Calculated properties

Crystal & Space group & Case & Functional & Mean radial displacement of the defect's first coordination shell (positive outward) [Å] & Largest host-atom relaxation distance [Å] \\
\hline
SrMgNiGa & R3m & neutral Ni-on-Mg antisite, 32-atom cell & r²SCAN & -0.104 & 0.189 \\
FrNa2SbS4 & I-42m & neutral Sb vacancy, 32-atom cell & r²SCAN & -0.562 & 0.943 \\
In2GaAsSb2 & P-4m2, no. 115 & neutral Ga on the In site (GaIn) (site 1 of 2), 24 atoms/cell & r²SCAN & -0.137 & 0.139 \\
Hf2V3Rh & R-3m & neutral Rh-on-V antisite, 24-atom cell & r²SCAN & 0.015 & 0.065 \\
AuCu7Sn8 & P2/m & neutral Cu vacancy (site 4 of 5), 32-atom cell & r²SCAN & -0.050 & 0.120 \\
RuCo3 & P-6m2, no. 187 & neutral Ru vacancy defect (VRu), 36 atoms/cell & r²SCAN & -0.040 & 0.056 \\
SrInP & P3m1, no. 156 & neutral P vacancy defect (VP), 27 atoms/cell & r²SCAN & -0.054 & 0.224 \\
Sr2Cu4GaSn3 & P-4m2, no. 115 & neutral Sn vacancy defect (VSn) (5-fold site), 30 atoms/cell & r²SCAN & -0.279 & 0.469 \\